DFT results

BiLi2Rb (R-3m, rhombohedral) / PBEsol+D3(BJ) (remark: without LO-TO splitting) / highest-frequency Γ mode without LO–TO splitting: 378 cm^-1
GeSi8C (R3m, rhombohedral) / DFT-r2SCAN (remark: without LO-TO splitting) / highest-frequency Γ mode without LO–TO splitting: 734 cm^-1
Ga2PdPtTi2 (P-6m2, hexagonal), at 12 GPa / PET-MAD-S 1.6 (machine-learned potential) (remark: without LO-TO splitting) / highest-frequency Γ mode without LO–TO splitting: 327 cm^-1
CaHP (Pnma, orthorhombic) / DFT-r2SCAN (remark: without LO-TO splitting) / highest-frequency Γ mode without LO–TO splitting: 2250 cm^-1
Al3As2Sb (P3m1, trigonal) / PET-MAD-S 1.6 (machine-learned potential) (remark: without LO-TO splitting) / highest-frequency Γ mode without LO–TO splitting: 377 cm^-1
Ba2MgAu (Amm2) / DFT-PBEsol (remark: without LO-TO splitting) / highest-frequency Γ mode without LO–TO splitting: 211 cm^-1
FeTi4 (I4/m, tetragonal), at 3 GPa / DFT-r2SCAN (remark: without LO-TO splitting) / highest-frequency Γ mode without LO–TO splitting: 292 cm^-1
InSnRbBr4Cl2 (C2, monoclinic), -2.4% biaxial strain in the (001) plane, other dimensions held / DFT-r2SCAN (remark: without LO-TO splitting) / highest-frequency Γ mode without LO–TO splitting: 245 cm^-1